Simulation summary

[DFT (PBEsol)] Ti5In4Ga (P4/mmm), -3% uniaxial strain along [110]: cell volume per atom = 17.6 Å³/atom
[PBEsol+SOC] ordered LaIn0.5Ga0.5 (P4/mmm, No. 123): DOS near E_F (about ±0.2 eV) = 0.608 states/eV per atom
[DFT (PBEsol)] ordered AlP0.625As0.375 (Amm2, No. 38), Amm2 chemical order, 54% hetero-pairs: ΔE_f = -0.52 eV per atom
[r2SCAN+rVV10] PbSnSe2 (Amm2, No. 38), -1% [010] uniaxial strain: energy relative to the unstrained structure = 0.527 meV atom⁻¹, uniaxial stress (tension positive) = -0.600 GPa